DFT results

## a-Si2N2O slab carrying 1.7 NH2, 3.4 OH and 3.4 NH per nm² of surface, etch step (*NH)(*O)SiF2 + HF(g) → (*O)SiF3···*NH2 (HF adding across the Si-N back bond; once the site has reacted with 1 HF), starting coordination of the Si site: 2 F at 1.58, 1.60 Å + 1 O at 1.62 Å + 1 N at 1.68 Å, A_cell = 1.18 nm²
rev-vdW-DF2//r2SCAN+rVV10 results
remark: not checked against measurements; one patch of a glass that a learned potential made; one site of one small amorphous model; the surface is metastable, as it has a lower form
adsorption energy before reaction (negative if bound): -0.78 eV
reaction energy (from the separated reactants to the product, at the best site found): -0.48 eV

## fluorine at the Σ3 (112)[1-10] symmetric tilt grain boundary in fcc rhodium, one solute per 0.71 nm² of boundary area
GGA-PBEsol results
remark: only its sign in r2SCAN was checked against measurements
Rice-Wang change in the work of separation per solute atom (negative if embrittling) (solute at its most stable site on either fracture surface): -3.51 eV

## Rh2Si in #62, off-stoichiometric, +0.2 at.% Si
RPBE + transition-state theory with r2SCAN vibrations results
remark: the same calculation in r2SCAN missed its lab check on diffusion in compounds; a lower path may exist
Arrhenius activation energy at 300 °C of the net-transport (not tracer) diffusivity of Rh (along b): 1.32 eV
log10 of the net-transport (not tracer) diffusivity of Rh in cm²/s at 100 °C (along b): -21.0
log10 of the net-transport (not tracer) diffusivity of Rh in cm²/s at 300 °C (along b): -14.8
log10 of the net-transport (not tracer) diffusivity of Rh in cm²/s at 400 °C (along b): -13.1

## substitutional W at the Mo site 1.1 Å below the Si-terminated (112) surface of tetragonal MoSi2
r2SCAN+rVV10 on rescaled rev-vdW-DF2 geometries results
remark: the same calculation in rev-vdW-DF2 missed its lab check on pure metals
substitution energy (W taken from solid W, Mo returned to solid Mo): 0.51 eV
segregation energy (from the like site 5.0 Å deep, negative if this site is favored): 0.02 eV

## clean m-HfO2(-111), reaction Hf(tfac)* + Htfac(g) → Hf(tfac)2* + H* (on O) (tfac = trifluoroacetylacetonate) at a top Hf atom (originally bonded to 6 O), surface unit cell of 1.31 nm²
HSE06-D3(BJ)//r2SCAN+rVV10 results
remark: not checked against measurements; a state may be metastable
reaction energy of the ligand's uptake: -2.30 eV

## La-doped ferroelectric HfO2 (Pca21, 6.25% cation substitution, 1.56% of O sites vacant for charge compensation) with dopants filling adjacent (001) cation planes one after another, free of stress, Hf30La2O63 per cell, coherent 180° polarization switching through the tetragonal (t) phase
r2SCAN+rVV10 results
remark: this method missed its lab check; the tetragonal structure is distorted; real films switch at far lower fields
intrinsic coercive field from the path's steepest slope (forward): 20.8 MV/cm
intrinsic coercive field from the path's steepest slope (backward): 9.1 MV/cm

## wurtzite Al0.75Sc0.25N with Si on 2.08% of the cation sites and C on 2.08% of the anion sites, zero pressure, one Al35Sc12SiCN47 SQS
DFT-LDA results
remark: the same calculation in r2SCAN+rVV10 missed its lab check
electromechanical coupling kt²: 20.4 %

## distorted form of the adsorbate-free c-TaN(100) surface, surface Ta atom (bonded to H and 4 N, and to Si of the adsorbate; 0.5 Å below the adsorbate-free surface's top heavy atom; one of 2 alike) beside reacted trisilylamine (split into SiH2 (on N and Ta), 3 × H (on Ta) and H4NSi2 (on N and Ta)), surface concentration Γ = 0.65 nm⁻²
RPBE ΔSCF on r2SCAN+rVV10 geometries results
remark: its lab check passed, but had no case like this; the thin slab distorts; the surface is metastable, as it has a lower form; the slab is probably too thin, so it may be 0.4 eV off; its calibration, in a metal, may not carry over; other products may be lower
core-level Ta 4f7/2 binding energy (from the Fermi level, calibrated to one measured line): 23.12 eV

## Mo(321) with adsorbed MoI4
detailed balance with unit sticking on optB88-vdW//rev-vdW-DF2 results
remark: the same calculation in rev-vdW-DF2 missed its lab check on binding energies; some starts fell apart, so it may be short-lived
log10 of the desorption rate constant in s⁻¹ (200 °C): -52.0
log10 of the desorption rate constant in s⁻¹ (300 °C): -39.8
log10 of the desorption rate constant in s⁻¹ (400 °C): -31.2

## h-BN in P63/mmc, O on N's site, at the measured lattice, charge 0, spin 1/2, about Cs symmetry, nucleus: N with 3 B at 1.44 to 1.45 Å, 3.9 Å from the atom with the most spin, mean of 2 alike
DD-PBE0 on HSE06 geometries results
isotropic ¹⁴N hyperfine coupling a: 1.68 MHz
axial ¹⁴N hyperfine coupling b (A∥ = a + 2b): 0.23 MHz
quadrupole coupling eQVzz/h of ¹⁴N: -0.08 MHz
net spin on the atom (in its Voronoi cell): 0.005 electrons

## amorphous SiO2 on rutile SnO2(101), O atom (bonded to 2 Si at 1.61 to 1.67 Å with an angle of 122°; 1.9 Å into the amorphous SiO2 from the interface) in a stack
HSE06 ΔSCF results
remark: atoms' shifts narrowly missed their lab check; one small model of the interface; includes this model's interface dipole
core-level O 1s binding-energy shift (relative to the mean line inside the rutile SnO2): 0.22 eV

## HfO2 in Pca21, Zr on Hf's site
r2SCAN meta-GGA results
Bader charge of the Zr atom (defect charge 0): 2.70 e
Bader charge of the Zr atom (defect charge -4): 1.98 e